First-principles data

Calculations on Hg1 O6 Ta1 V1 (Cm, No. 8) with r²SCAN yield an electronic part of the relative permittivity (εel) of 5.24.